{"formula": "Y₂Si₂O₇ glass", "case": "one triplet O2 molecule, at one cell's lowest site, centred 2.4 Å from the nearest atom of the undisturbed glass, closest contact O to Y 2.65 Å", "xc": "PBE0-D3(BJ) on r2SCAN+rVV10 geometries", "remark": "not checked against measurements; a learned potential made the glass; the search can miss sites where the gas takes an electron or reacts", "binding energy of the dissolved species in the host (free gas as zero, negative if bound) [eV]": 0.23}
{"formula": "Ti atom dissolved interstitially in amorphous Al₂O₃", "case": "charge +4, Fermi level at mid-gap, mean over cells' lowest sites", "xc": "r2SCAN+rVV10 on r2SCAN geometries", "remark": "not checked against measurements; a learned potential made the glass", "dissolution energy relative to bulk Ti [eV]": -0.74, "dissolution energy with respect to a free Ti atom [eV]": -5.62}